Fe2CuPtNi4 [P2/m] (2 + 2 superlattice) was studied in RPBE, where its net magnetization equals 1.09 Bohr magnetons per atom.